{"compound": "La4PdZn (101)", "space_group": "P4/mcc, tetragonal", "system": "4.7 Å film", "method": "hybrid DFT (HSE06)", "density of states within about 0.2 eV of the Fermi level [states/eV per atom]": 1.036}
{"compound": "Ti6RhNi5 (100)", "space_group": "C2/m, monoclinic", "system": "12.7 Å film", "method": "BEEF-vdW", "density of states within about 0.2 eV of the Fermi level [states/eV per atom]": 1.209}
{"compound": "RhCo3", "space_group": "P4/mmm, tetragonal", "method": "OFR2", "density of states within about 0.2 eV of the Fermi level [states/eV per atom]": 1.151, "mean Fermi velocity [10⁵ m/s]": 3.227, "spin polarisation near the Fermi level [%]": -50.10, "largest spin moment on one atom [μB]": 1.772}
{"compound": "YRhPdZn (110)", "space_group": "F-43m, cubic", "system": "4.5 Å film", "method": "DFT-LDA", "density of states within about 0.2 eV of the Fermi level [states/eV per atom]": 0.451}